First-principles data

Q: What does DFT-r2SCAN give for substitutional Mg at the Ni site of the Σ5 (310)[001] symmetric tilt grain boundary in CsCl-type NiAl (substituting on the most compressed Ni site, one solute atom per 0.78 nm²) (remark: not checked against measurements)?
A: The segregation energy from a substitutional site in bulk NiAl (negative if bound) is 0.02 eV.